Computed values

When Al4PAs2Sb (No. 25) is calculated with DFT (PBEsol) (remark: doubtful), the average ε∞ is 10.05 and the static refractive index n(0) averaged over directions is 3.170.

When Al5P2As3 (I-4m2) (-1% biaxial strain in the (110) plane) is calculated with r2SCAN+D3(BJ)-ATM, the average ε∞ is 7.825 and the static refractive index n(0) averaged over directions is 2.797.

We ran r2SCAN+D3(BJ) on Sr2OI2 (Ibam) and found that its average ε∞ is 3.652 and its static refractive index n(0) averaged over directions is 1.911.

We ran DFT (r2SCAN) on ThCs2Cl5I (No. 107) and found that its average ε∞ is 2.741, its static refractive index n(0) averaged over directions is 1.656 and its double refraction (ne − no) is 0.025.

When LaSr2NaTe4 (No. 10) is calculated with DFT (PBEsol) (remark: doubtful), the average ε∞ is 6.988 and the static refractive index n(0) averaged over directions is 2.643.

When CdCN2 (R-3m) (-1% biaxial strain in the (0001) plane) is calculated with DFT-LDA, the average ε∞ is 4.599, the static refractive index n(0) averaged over directions is 2.144 and the double refraction (ne − no) is 0.738.

When AlTaSeCl4 (No. 5) (keeping the TaGaSeCl4 lattice) is calculated with DFT (r2SCAN) (remark: doubtful), the average ε∞ is 5.244 and the static refractive index n(0) averaged over directions is 2.290.

When VBaPO6 (No. 149) (keeping the BaVAsO6 lattice) is calculated with DFT (PBEsol) (remark: doubtful), the average ε∞ is 4.727 and the static refractive index n(0) averaged over directions is 2.174.